First-principles data

When a gain peak (mostly the N-H stretch of weakly hydrogen-bonded NH bonded to three Al) in the infrared difference spectrum (after less before, reacting groups only, field normal to the surface, 20 cm-1 line width) of the step N-H* + SiMe3(NMe2) → N-SiMe3* + HNMe2 on AlN(10-10), with one NH2 on each top Al and one H on each top N (0.9 nm² cell) is calculated with r2SCAN+rVV10 (remark: not checked against measurements; the product may have lower forms), the height-matched single-line IR intensity gained per simulation cell is 8.6 km/mol. We ran LAK on r2SCAN geometries on a Zn atom (bonded to 5 O at 1.96 to 2.27 Å) in amorphous In-Ga-Zn-O (In:Ga:Zn = 1:2:1) (no defects, quench #3) (remark: such values missed their lab check; a learned potential made the glass; the sign means little, as η is near 1) and found that its C_Q(⁶⁷Zn) is 16.7 MHz.